Simulation summary

[PBE+D3(BJ)] ordered Ga0.25Al0.75N (space group P-43m): directionally averaged hole effective mass (harmonic mean) = 1.007 m0